Simulation summary

Formula; Symmetry; Functional; Remark; Result
Ga2Al2PAs3; R3m; SevenNet-0 (machine-learned potential); -; average volume per atom 22.9 A^3/atom
N5PSr9; Cm; GGA-PBEsol; doubtful; reciprocal of the direction-averaged inverse hole effective mass 0.985 mₑ
NiPZr2; Amm2; HSE; -; average volume per atom 16.5 A^3/atom
BCLa4Pd2Zn2; I4/mmm; PBEsol+SOC; -; computed bandgap energy 0.00 eV